First-principles data

1. sodium octahydrotriborate in Pmn21: r²SCAN+rVV10 mean net atomic charge of Na from Bader analysis 0.90 e, mean net atomic charge of B from Bader analysis 1.39 e, mean net atomic charge of H from Bader analysis -0.64 e
2. K2PbHgF6 in P4mm: r2SCAN mean net atomic charge of K from Bader analysis 0.91 e, mean net atomic charge of Pb from Bader analysis 1.58 e, mean net atomic charge of Hg from Bader analysis 1.30 e, mean net atomic charge of F from Bader analysis -0.78 e
3. C36H26Br2N2O8 in P-1: r²SCAN+rVV10 mean net atomic charge of C from Bader analysis 0.23 e, mean net atomic charge of H from Bader analysis 0.18 e, mean net atomic charge of O from Bader analysis -1.25 e, mean net atomic charge of N from Bader analysis -1.38 e, mean net atomic charge of Br from Bader analysis -0.09 e
4. CaBi2O4 in Imma: r2SCAN mean net atomic charge of Ca from Bader analysis 1.58 e, mean net atomic charge of Bi from Bader analysis 1.85 e, mean net atomic charge of O from Bader analysis -1.32 e
5. SmCoO3 in Pnma: r²SCAN+U mean net atomic charge of Sm from Bader analysis 2.21 e, mean net atomic charge of Co from Bader analysis 1.51 e, mean net atomic charge of O from Bader analysis -1.24 e
6. Mg6PtCu5 in Cmmm: r2SCAN mean net atomic charge of Mg from Bader analysis 1.57 e, mean net atomic charge of Pt from Bader analysis -2.52 e, mean net atomic charge of Cu from Bader analysis -1.38 e
7. Rb4Ac3NpTe8 in R-3m: r²SCAN+rVV10 mean net atomic charge of Rb from Bader analysis 0.79 e, mean net atomic charge of Ac from Bader analysis 1.92 e, mean net atomic charge of Np from Bader analysis 1.72 e, mean net atomic charge of Te from Bader analysis -1.33 e
8. MgInGa2 in P4/mmm: r2SCAN mean net atomic charge of Mg from Bader analysis 1.54 e, mean net atomic charge of In from Bader analysis -0.34 e, mean net atomic charge of Ga from Bader analysis -0.60 e
9. Sr3Mg8Zn3 in Immm: r2SCAN mean net atomic charge of Sr from Bader analysis 1.28 e, mean net atomic charge of Mg from Bader analysis 0.48 e, mean net atomic charge of Zn from Bader analysis -2.56 e
10. Rb2MoCl6 in R-3m: r²SCAN+U+rVV10 mean net atomic charge of Rb from Bader analysis 0.88 e, mean net atomic charge of Mo from Bader analysis 2.00 e, mean net atomic charge of Cl from Bader analysis -0.63 e
11. BaPt2GaSi in P4/nmm: r2SCAN mean net atomic charge of Ba from Bader analysis 1.29 e, mean net atomic charge of Pt from Bader analysis -1.22 e, mean net atomic charge of Ga from Bader analysis 0.43 e, mean net atomic charge of Si from Bader analysis 0.71 e
12. La3Y in Cmmm: r2SCAN mean net atomic charge of La from Bader analysis -0.02 e, mean net atomic charge of Y from Bader analysis 0.06 e